Computed values

At the B2GP-PLYP-D3(BJ)//ωB97X-D3(BJ) level, the gas-phase dissociative ionization e⁻ + Nb(NtBu)Cl → NbCl + NtBu⁺ (rearranged) + 2 e⁻ (remark: not checked against measurements) shows a thermochemical threshold energy at 0 K of 11.83 eV.
According to optB88-vdW//rev-vdW-DF2, HCHO* on Al-terminated θ-CuAl2(001) (remark: the same calculation in rev-vdW-DF2 missed its lab check) has an adsorption energy (negative if bound) of -2.63 eV and a formation energy (against CH4(g), H2O(g) and H2(g)) of -0.36 eV.